| Crystal | Space group | Functional | Result | expt. |
|---|---|---|---|---|
| Ba4Pd5Si3 (barium palladium silicide) | R3, no. 146 | r2SCAN | density 6.27 g/cm³; energy above competing phases 78 meV/atom; cohesive energy 4.24 eV/atom; states at Fermi level 0.65 per eV per atom | - |
| CsAcO2 | P63/mmc | r2SCAN | density 7.13 g/cm³; energy above competing phases -66 meV/atom; cohesive energy 5.21 eV/atom | - |
| defect chalcopyrite ZnIn2Te4 | - | r2SCAN | density 5.56 g/cm³; energy above competing phases -23 meV/atom; cohesive energy 2.70 eV/atom | density 5.83 g/cm³ (defect chalcopyrite) |
| CdBi2Se (cadmium bismuth selenide) | R-3m, no. 166 | r²SCAN+rVV10 | density 7.79 g/cm³; energy above competing phases 73 meV/atom; cohesive energy 2.57 eV/atom; states at Fermi level 0.04 per eV per atom | - |
| BiRhO (bismuth rhodium oxide) | P4/nmm, no. 129 | PBE | density 10.46 g/cm³; energy above competing phases 471 meV/atom; cohesive energy 4.02 eV/atom; states at Fermi level 0.75 per eV per atom | - |
| Na4BaTe2 (sodium barium telluride) | P21/m, no. 11 | r²SCAN+rVV10 | density 3.11 g/cm³; energy above competing phases 36 meV/atom; cohesive energy 2.72 eV/atom; states at Fermi level 0.15 per eV per atom | - |
| Tl2MgSiSe4 | C2 | r²SCAN+rVV10 | density 5.67 g/cm³; cohesive energy 3.50 eV/atom | - |
| Y3SnN (yttrium tin nitride) | Pm-3m, no. 221 | r2SCAN | density 6.03 g/cm³; energy above competing phases 44 meV/atom; cohesive energy 5.28 eV/atom; states at Fermi level 0.54 per eV per atom | - |
| LaPt2Al2 | I4/mmm | r2SCAN | density 9.82 g/cm³; states at Fermi level 0.647 per eV per atom | - |
| CaMg2TeO6 | R3, no. 146 | r2SCAN | density 4.55 g/cm³; energy above competing phases 41 meV/atom; cohesive energy 4.88 eV/atom | - |
| Ac3Al2S7 (actinium aluminum sulfide) | P63, no. 173 | r2SCAN | density 5.28 g/cm³; energy above competing phases 80 meV/atom; cohesive energy 5.20 eV/atom; states at Fermi level 0.10 per eV per atom | - |
| Na3TeF | P63/mmc | r2SCAN | density 3.44 g/cm³; energy above competing phases 17 meV/atom; cohesive energy 3.12 eV/atom | - |
| SbTeI | P3m1 | r²SCAN+rVV10 | density 5.72 g/cm³; energy above competing phases -27 meV/atom; cohesive energy 2.51 eV/atom | SbTeI (Pnma): density 5.96 g/cm³ (298 K, X-ray) |
| MgIn3 | I4/mmm | r2SCAN | density 6.29 g/cm³; cohesive energy 2.29 eV/atom; states at Fermi level 0.359 per eV per atom | - |
| BaPd2Al2 intermetallic | P4/nmm, no. 129 | PBEsol | density 6.47 g/cm³; states at Fermi level 0.58 per eV per atom | - |
| Ga2GeO5 | C2/m, no. 12 | r2SCAN | density 5.23 g/cm³; cohesive energy 4.93 eV/atom | Ga2GeO5 (Pnnm): density 4.98 g/cm³ |
| KIO3 | I-42m | r2SCAN | density 3.99 g/cm³; energy above competing phases 5 meV/atom; cohesive energy 3.12 eV/atom | KIO3 (P1): density 3930 kg/m³ (305 K) |
| Na2Si3O7 | Cmc21, no. 36 | r²SCAN+rVV10 | density 2.47 g/cm³; energy above competing phases 13 meV/atom; cohesive energy 5.87 eV/atom | - |
| MgHfS2 | P63/mmc | r2SCAN | density 6.46 g/cm³; energy above competing phases 150 meV/atom | - |
| Sc4B3C | Cmcm, no. 63 | r2SCAN | density 3.46 g/cm³; energy above competing phases 74 meV/atom; cohesive energy 5.94 eV/atom; states at Fermi level 0.30 per eV per atom | - |
| LiLaSn2 intermetallic | Cmcm, no. 63 | r²SCAN+rVV10 | density 6.38 g/cm³; energy above competing phases -8 meV/atom; cohesive energy 3.94 eV/atom; states at Fermi level 0.26 per eV per atom | - |
| Cs2Pd3PtH2 (cesium palladium platinum hydride) | R-3m, no. 166 | r2SCAN | density 8.66 g/cm³; energy above competing phases 91 meV/atom; cohesive energy 3.17 eV/atom | - |
| TiIr3B (titanium iridium boride) | Pm-3m, no. 221 | r2SCAN | density 15.54 g/cm³; energy above competing phases 321 meV/atom; cohesive energy 6.85 eV/atom; states at Fermi level 0.68 per eV per atom | - |
| ZnCN2 | I-42d, no. 122 | r2SCAN | density 3.35 g/cm³; energy above competing phases -131 meV/atom; cohesive energy 4.81 eV/atom | - |
| Ta2ReTc intermetallic | Fm-3m, no. 225 | r2SCAN | density 16.69 g/cm³; energy above competing phases -2 meV/atom; cohesive energy 7.97 eV/atom; states at Fermi level 0.24 per eV per atom | - |
| BaLaIn2 intermetallic | I4/mmm, no. 139 | r2SCAN | density 6.19 g/cm³; energy above competing phases 61 meV/atom; cohesive energy 3.24 eV/atom; states at Fermi level 0.43 per eV per atom | - |
| Na2Te4O9 | P-1, no. 2 | r2SCAN | density 4.99 g/cm³; energy above competing phases -12 meV/atom; cohesive energy 3.76 eV/atom | - |
| FeOsIr4 | P4/mmm | r2SCAN | density 20.32 g/cm³; energy above competing phases 41 meV/atom; cohesive energy 6.92 eV/atom; states at Fermi level 0.73 per eV per atom | - |
| NiAuZn intermetallic | P4mm, no. 99 | r2SCAN | density 13.01 g/cm³; energy above competing phases 42 meV/atom; states at Fermi level 0.37 per eV per atom | - |
| Pb2ZnTeO6 | Fm-3m | r2SCAN | density 9.11 g/cm³; energy above competing phases 42 meV/atom; cohesive energy 3.93 eV/atom | - |
| PaUCo2 | C2 | r2SCAN | density 15.20 g/cm³; energy above competing phases 6 meV/atom; cohesive energy 5.49 eV/atom; states at Fermi level 0.91 per eV per atom | - |
| Li2CaSi3 (lithium calcium silicide) | P2/c, no. 13 | r2SCAN | density 2.18 g/cm³; energy above competing phases 70 meV/atom; cohesive energy 3.51 eV/atom; states at Fermi level 0.15 per eV per atom | - |